Computed values

Crystal, Method, Remark, Result
the reaction HF* → F* + H* on Ru(0001), rev-vdW-DF2, this method missed its lab check, activation barrier relative to the adsorbed reactant 0.35 eV; transition-state energy referenced to the vapour-phase reactant 0.13 eV
the reaction CH3CH(CH2)OH* → CH3C(CH2)OH* + H* on Mo(110), rev-vdW-DF2, this method missed its lab check, activation barrier relative to the adsorbed reactant 0.25 eV